Calculated properties

Task: estimate the HSE06 result for BeSiP2 (#31).
Answer: formation energy per atom -0.37 eV/atom

Task: estimate the PET-MAD-S 1.6 (machine-learned potential) result for Ta3Ga2N (#213).
Answer: frequency of the lowest Γ-point optical mode (negative values denote imaginary frequencies) 105.3 cm^-1

Q: What does TASK give for RhPdZnGa (110) (#99) (10.7 Å film)?
A: The density of states within about 0.2 eV of the Fermi energy is 0.286 states/eV per atom.

Task: estimate the PBEsol result for Co8Sn (100) (#139) (11.3 Å film).
Answer: vacuum work function 4.42 eV

Task: estimate the r2SCAN result for CaCo2Sb2 (I4/mmm).
Answer: a-axis lattice constant 4.303 Å, lattice parameter c 10.81 Å, mass per unit volume 6.662 g/cm^3, mean nearest-neighbour distance 2.656 Å and shortest interatomic distance 2.474 Å

Task: estimate the HSE06 result for PtAu5Cu6 (#71) (remark: doubtful: it includes the strain energy of another functional's geometry).
Answer: formation energy per atom -0.12 eV/atom

Task: estimate the r2SCAN result for FeCo2B (010) (#62) (9.8 Å film).
Answer: net magnetization 1.43 μ_B/atom

Task: estimate the r2SCAN result for Ti2MoNi (110) (#123) (4.4 Å film).
Answer: density of states within about 0.2 eV of the Fermi energy 1.102 states/eV per atom

Task: estimate the AM05 result for CaMg5Ag2 (Immm) (remark: doubtful: it includes the strain energy of another functional's geometry).
Answer: formation energy per atom -0.13 eV/atom

Task: estimate the optPBE-vdW result for ScTiSi (001) (#129) (14.3 Å film).
Answer: density of states within about 0.2 eV of the Fermi energy 0.837 states/eV per atom

Q: What does r2SCAN give for Y4SeS2 (10-11) (#166) (6.6 Å film)?
A: The vacuum work function is 3.41 eV.

Q: What does PBEsol+D3 give for O_N in ordered Ca2NCl0.5I0.5 (#166) (1 in 8)?
A: The calculated width of the largest electronic gap close to E_F is 2.183 eV and the calculated gap between the highest occupied and lowest unoccupied levels is 0.000 eV.